DFT results

We ran r2SCAN on tetragonal AgMgCo₂Hf₈ [I4/mmm, no. 139] and found that its total magnetic moment per atom is 0.15 Bohr magnetons per atom.
When tetragonal AuCoSr₄ [P4/mmm, no. 123] is calculated with r2SCAN, the total magnetic moment per atom is 0.27 Bohr magnetons per atom.
When orthorhombic MnW₃ [Cmmm, no. 65] is calculated with PBEsol, the total magnetic moment per atom is 0.37 Bohr magnetons per atom.
When tetragonal FePdOTe [P4/nmm, no. 129] (under 1.5 GPa) is calculated with N12-SX, the total magnetic moment per atom is 0.90 Bohr magnetons per atom.
We ran r2SCAN+rVV10+SOC on trigonal MoVSe₃Te [P3m1, no. 156] and found that its total magnetic moment per atom is 0.17 Bohr magnetons per atom.
We ran r2SCAN on rhombohedral Zr₂FeLiO₆ [R3, no. 146] and found that its total magnetic moment per atom is 0.50 Bohr magnetons per atom.
We ran HSE06 on rhombohedral MnW₃Ta₂ [R3̄m, no. 166] and found that its total magnetic moment per atom is 0.56 Bohr magnetons per atom.
When cubic FeEu₂H₆ [Fm3̄m, no. 225] (under biaxial strain of -1% in the (001) plane) is calculated with LC-ωPBE, the total magnetic moment per atom is 1.56 Bohr magnetons per atom.